DFT results

crystal  space group  case  functional  remark  result
ordered YTe0.5S0.5 (11-20)  R3m  9.9 Å thick  DFT-r2SCAN  -  density of states within about 0.2 eV of the Fermi level 0.634 states/eV per atom
IrCo  R-3m  (10-11) surface, 6.8 Å film  HSE12  doubtful: the cells may be in different spin or electronic states, so their differences needn't come from the stated change  density of states within about 0.2 eV of the Fermi level 0.353 states/eV per atom; spin polarisation near the Fermi level 13.37 %; largest spin moment on one atom 2.290 μB
IrTi2Si2  P4/mbm  Ir-site Co, 1/8 substitution  GAM  doubtful: it includes the strain energy of another functional's geometry  substitution energy 0.67 eV
Ag2Te3S  Cc  (010) surface, 6.0 Å film  BEEF-vdW  doubtful: it includes the strain energy of another functional's geometry  surface energy 0.25 J/m2
AuPt2Sc3  P4/mmm  neutral Au-on-Sc antisite defect (8-fold site), calculated in a cell of 24 atoms  HISS  -  density of states within about 0.4 eV of the Fermi level 0.384 states/eV per atom
MgCaP2Se6  R3  2D slab, 1L  HSE06+D3  -  calculated band gap 3.18 eV
NbGe  -  (001) film, about 10 Å thick, with Ti for the outermost Nb  HSE12s  -  work function 4.00 eV
AuRhNb (110)  I4mm  9.5 Å thick  DFT-PBEsol  -  surface energy 1.75 J/m2
Rb2SiH5F  I4mm  -  revTPSS  doubtful: it includes the strain energy of another functional's geometry  energy of formation -0.76 eV/atom
In4TlI5 (100)  Immm  9.6 Å thick  DFT-HSE06  -  calculated band gap 2.69 eV
Al3NiY3Ge2  P31m  neutral Ge-on-Al antisite defect, 27-atom supercell, referenced to the pure elements  AM05  doubtful: it includes the strain energy of another functional's geometry  defect formation energy 0.18 eV
Pt2Ca2Ge (100)  Fdd2  9.7 Å thick  HSE12s  -  calculated band gap 0.00 eV
Sn2Pb5Se7  P-1  neutral Pb-on-Se antisite defect (next to 4 Pb and 2 Sn), 28-atom supercell, referenced to the pure elements  vdW-DF3-opt1  doubtful: it includes the strain energy of another functional's geometry  defect formation energy 2.57 eV
GaIn5As5Sb  Cm  neutral As interstitial, calculated in a cell of 36 atoms  BEEF-vdW  -  calculated gap between filled and empty levels 0.000 eV
SrCoGe2  R-3m  -  DFT-PBEsol  -  calculated band gap 0.00 eV
Ni2PtCo3 (001)  I4_1/amd  21.0 Å thick  PBEsol+DMFT  -  largest lasting moment of a d shell in the paramagnet 1.752 μB; largest instantaneous moment of a d shell 1.924 μB
NbIr  P4/mmm  Sb substituting for Nb, 1 in 16  DFT (LDA)  -  density of states within about 0.4 eV of the Fermi level 0.785 states/eV per atom
ordered In0.25Al0.75P (010)  Cm  3.9 Å thick  mBEEF  doubtful: it includes the strain energy of another functional's geometry  surface energy 0.64 J/m2
ordered As2Te1.5S1.5  Cm  -  r²SCAN+D3(BJ)  -  volume 25.3 Å³/atom
Ag3KTe2 (110)  C2/m  13.0 Å thick  DFT-HSE06  -  calculated smallest direct gap 1.517 eV
Ti5Al2C3  R-3m  Si substituting for Al, 1 in 8  DFT-r2SCAN  -  density of states within about 0.4 eV of the Fermi level 0.317 states/eV per atom
V4CrCo  P4/mmm  neutral O interstitial, 24-atom cell  r²SCAN+rVV10  -  density of states within about 0.4 eV of the Fermi level 0.909 states/eV per atom
CeRu2Ge2  I4/mmm  neutral Ce vacancy, 25-atom cell  BEEF-vdW  -  density of states within about 0.4 eV of the Fermi level 1.260 states/eV per atom; spin polarisation near the Fermi level 46.31 %; net spin moment of the cell 3.152 μB; largest spin moment on one atom 0.737 μB
Y3Sb2S  P-3m1  -  r²SCAN+rVV10+SOC  -  density of states within about 0.4 eV of the Fermi level 0.284 states/eV per atom
K6Na6Bi3Sb  Cm  -  DFT-PBEsol  -  mean distance from Bi to its 11 nearest neighbours 3.549 Å; mean distance from Sb to its 11 nearest neighbours 3.521 Å
Ru5Ir3AgCu  P3m1  Pd substituting for Ir (site 1 of 3), 11.1% Pd  DFT-r2SCAN  -  density of states within about 0.4 eV of the Fermi level 0.941 states/eV per atom; spin polarisation near the Fermi level -0.88 %; largest spin moment on one atom 1.166 μB
LaCu2Zn4  I4/mmm  (101) surface, 8.0 Å film  DFT-HSE06  doubtful: it includes the strain energy of another functional's geometry  surface energy 1.30 J/m2
LaNbPO  P4/nmm  (100) surface, 6.0 Å film  DFT-HSE06  -  density of states within about 0.2 eV of the Fermi level 0.451 states/eV per atom
AgPtY2  P4/mmm  Pt-site Al, 1/8 substitution  DFT-r2SCAN  -  density of states within about 0.4 eV of the Fermi level 0.612 states/eV per atom
ordered PdTeSe0.5S0.5  P3m1  2D slab, 2-layer slab  r²SCAN+D3(BJ)  -  mean distance to the nearest neighbour 2.569 Å; height between the outermost atoms 17.45 Å; mean spacing of the layers 9.822 Å
Rh5Cr  Amm2  -  DFT-r2SCAN  -  density of states within about 0.4 eV of the Fermi level 1.142 states/eV per atom
MgS  P42/mnm  (100) surface, 10.2 Å film  TASK  -  ionization energy 7.02 eV